Compound  Case  Functional  Remark  Infrared intensity (per cell, field normal to the surface) [km/mol]
otherwise hydrogen-saturated 2×1 silicon (001) surface  band of the Si-Cl stretch of Cl bonded to Si (mixed with the motion of the slab's own bonds; one mode per cell) at the reacting site before the step Cl* + H* → HCl(g) (with one atom from each of two neighbouring top atoms that aren't dimerised (SiH-Cl and GeH-H); each site atom also has an outer H), 2.4 nm² cell  DFT-PBEsol  not checked against measurements  21
amorphous SiO2 with 4.1 OH/nm²  band of the antisymmetric N-C stretch of CH3 bonded to N (mixed with the rock of CH3 bonded to N; one mode per cell) at the reacting site after the step O-H* + O-Hf(C5H5)(NMe2)2* → (O)2Hf(C5H5)(NMe2)* + HNMe2 (earlier: HfCp(NMe2)3 binds at O-H and loses NMe2 as HNMe2), 1.5 nm² cell  DFT-PBEsol  not checked against measurements; one small patch, and a learned potential made the glass; the product may have lower forms  0.4